{"compound": "Pd7SnBi2P2", "space_group": "I4/mmm, No. 139", "method": "r²SCAN", "DOS(EF) (with SOC) [per eV per atom]": 0.31}
{"compound": "Au2TiSn", "space_group": "P4/mmm, No. 123", "method": "r²SCAN", "plasma frequency [eV]": 2.63, "r.m.s. Fermi speed [×10⁵ m/s]": 3.17, "ρ0 × λ [×10⁻¹⁶ Ω m²]": 29.3, "smallest intraband plasma frequency [eV]": 2.44, "largest principal plasma frequency [eV]": 2.97, "ρλ product along the best axis [×10⁻¹⁶ Ω m²]": 20.6}
{"compound": "SrAgScTe3", "space_group": "Pnma, No. 62", "method": "r²SCAN+rVV10 shifted to the HSE06 gap", "n(0)": 2.98, "electronic contribution to the dielectric constant": 8.89, "index of refraction at 589 nm": 3.58, "Δn(λ → ∞)": 0.085, "589 nm birefringence": 0.249, "direct optical absorption onset E_onset at 1 μm⁻¹ [eV]": 1.53}
{"compound": "Tl3CeSb2Se6", "space_group": "C2/m, No. 12", "method": "HSE", "calculated minimum direct energy gap [eV]": 1.29}
{"compound": "HfFe5P3", "space_group": "P2_1/m, No. 11", "method": "r²SCAN", "site-resolved magnetic moment (Hf) [μ_B]": 0.05}
{"compound": "RaBe2P2", "space_group": "I4/mmm, No. 139", "method": "r²SCAN", "ΔHf [eV/atom]": -0.8}
{"compound": "Fe3Pt12Cu", "space_group": "P4/mmm, No. 123", "method": "r²SCAN", "plasma frequency [eV]": 5.09, "r.m.s. Fermi speed [×10⁵ m/s]": 4.44, "ρ0 × λ [×10⁻¹⁶ Ω m²]": 10.1, "smallest intraband plasma frequency [eV]": 4.69, "largest principal plasma frequency [eV]": 5.28, "ρλ product along the best axis [×10⁻¹⁶ Ω m²]": 9.23}
{"compound": "TlAgBe2Cl6", "space_group": "C2/c, No. 15", "method": "r²SCAN", "Be NQCC (absolute value) [MHz]": 0.373, "highest Be NQR frequency [MHz]": 0.199}
{"compound": "Pb2O(SO4)", "space_group": "C2/m", "method": "r²SCAN", "average electron effective mass [m_e]": 0.62}
{"compound": "alpha-cerium disulfide", "method": "r²SCAN", "DOS at the Fermi level [per eV per atom]": 0.029}
{"compound": "Co2NiGe", "space_group": "P4/mmm, No. 123", "method": "r²SCAN", "Ni NQCC (absolute value) [MHz]": 19.6, "highest Ni NQR frequency [MHz]": 9.79, "Vzz at the Ge nucleus [×10²¹ V/m²]": -0.48, "EFG asymmetry parameter η at the Ge site": 0.00, "Ge NQCC (absolute value) [MHz]": 2.27, "highest Ge NQR frequency [MHz]": 0.379}
{"compound": "Ag10Ge4O13", "space_group": "P-1, No. 2", "method": "r²SCAN", "hole effective mass at 6° from [10−1] [m_e]": 4.9, "hole effective mass at 21° from [101] [m_e]": 6.2, "hole mass 17° off the (010) normal [m_e]": 23}